Computed values

We ran a mean-field microkinetic model on optB88-vdW//rev-vdW-DF2 (worse than guessing on published processes) on the thermal ALD process Ni(iPr-amd)2 → Si₃H₈ for NiSi on NiSi(111) with mixed Ni/Si termination (doses: 10 Pa for 2 s then 100 Pa for 10 s, with 5 s purges, iPr-amd: N,N'-diisopropylacetamidinate) (remark: this model missed its lab check; growth from the precursor alone may be false; the precursor already loosens a ligand as it lands; the model has no sink for the precursor's carbon, so any that stays limits growth; no growth of NiSi, with solid C favoured; that may be false, as this functional puts deposition too far uphill; not yet steady) and found that its net GPC (Ni, 400 °C) is 0.017 atoms/nm² and its net GPC (Si, 400 °C) is 0.035 atoms/nm².
We ran a mean-field microkinetic model on r2SCAN+rVV10//rev-vdW-DF2 (worse than guessing on published processes) on thermal ALD of Ni on the (111) surface of Ni with alternating Ni(Me-amd)2 and N₂O pulses, precursor first (doses: 10 Pa for 2 s then 100 Pa for 10 s, with 5 s purges, Me-amd: N,N'-dimethylacetamidinate) (remark: this model missed its lab check; the model has no sink for the precursor's carbon, so any that stays limits growth; no growth of Ni, with solid C favoured; that may be false, as this functional puts deposition too far uphill) and found that its net GPC (Ni, 100 °C) is 0.00 atoms/nm² and its net GPC (Ni, 200 °C) is 0.00 atoms/nm².